DFT results

formula & space group & theory & result \\
\hline
CdAg₂GeS₄ & Pna2₁ & r²SCAN & m_e*[001] 0.18 m0; electron mass parallel to the b-axis 0.19 m0; electron effective mass along [100] 0.19 m0 \\
Cs₄SeF₂ & Cmcm & r2SCAN+rVV10 & electron effective mass along [100] 0.42 m0; m_e*[001] 0.42 m0; electron mass parallel to the b-axis 0.48 m0 \\
cesium zinc arsenide CsZn₄As₃ & P4/mmm & r²SCAN & in-plane electron effective mass m*_ab 0.15 m0; m_e*[001] 28 m0 \\
K₄AtBr₃ & Cmmm & r2SCAN+rVV10 & electron effective mass along [100] 0.35 m0; electron mass parallel to the b-axis 0.36 m0; m_e*[001] 0.36 m0 \\
lithium copper sulfide LiCu₃S₂ & Ibam & r²SCAN & m_e*[001] 0.24 m0; electron mass parallel to the b-axis 0.25 m0; electron effective mass along [100] 0.41 m0 \\
rubidium sodium rhenium oxide Rb₂NaReO₄ & I4̄ & r²SCAN & in-plane electron effective mass m*_ab 1.4 m0; m_e*[001] 3.8 m0 \\
calcium metatantalate & Pnma & r²SCAN & electron mass parallel to the b-axis 0.87 m0; electron effective mass along [100] 1.5 m0; m_e*[001] 7.2 m0 \\
YbCl2 & Pbca & r²SCAN & m_e*[001] 0.34 m0; electron effective mass along [100] 0.38 m0; electron mass parallel to the b-axis 0.39 m0 \\